crystal; space group; system; theory; result
ThPt3; P63/mmc, no. 194; -; DFT-r2SCAN; K0 186 GPa
WFe2; P63/mmc, no. 194; (10-12) surface plane; DFT-r2SCAN; E_surf 2.91 J/m²
SrNiH6; R-3m, no. 166; -; DFT-r2SCAN; "modulus of rigidity 14 GPa; Young's modulus E 37 GPa"
SbPS4 (antimony thiophosphate); P-1, no. 2; -; DFT-HSE06; computed band gap 2.75 eV